## hydroxylated (101) face of α-cristobalite SiO₂ with 4.9 OH nm⁻² present as single silanols, band of the torsion of CH3 bonded to N (3 modes per cell) at the reacting site before the step O-Hf(C5H5)(NMe2)2* → O-HfH(C5H5)(NMe2)* + MeN=CH2 (earlier: HfCp(NMe2)3 binds at O-H and loses NMe2 as HNMe2), simulation cell of 1.6 nm²
r2SCAN+rVV10 results
remark: such values missed their lab check in r2SCAN+rVV10; less sure, as it couples to atoms that were held
harmonic wavenumber of the band's lowest mode: 302 cm-1
harmonic wavenumber of the band's highest mode: 346 cm-1
harmonic wavenumber (as seen by a field normal to the surface): 336 cm-1
harmonic wavenumber (as seen by a field parallel to the surface): 310 cm-1

## Si(001)-(2×1) slab with the remaining surface sites passivated by hydrogen, band of the antisymmetric deformation of SiH3 bonded to Si (4 modes per cell) at the reacting site after the step Si2H6(g) → SiH3* + SiH3* (at the two atoms of one dimer (bare Si and bare Si)), simulation cell of 2.4 nm²
r2SCAN+rVV10 results
remark: the product may have lower forms
harmonic wavenumber of the band's lowest mode: 933 cm-1
harmonic wavenumber of the band's highest mode: 939 cm-1

## (0001)-oriented β-Si₃N₄ with 6.0 NH₂ and 6.0 NH surface species per nm², band of the antisymmetric deformation of CH3 bonded to Si (2 modes per cell) at the reacting site after the step N-H* + SiMe2(NMe2)2 → N-SiMe(NMe2)2* + CH4, simulation cell of 1.5 nm²
r2SCAN+rVV10 results
remark: such values missed their lab check in r2SCAN+rVV10; the product may have lower forms
harmonic wavenumber of the band's lowest mode: 1444 cm-1
harmonic wavenumber of the band's highest mode: 1454 cm-1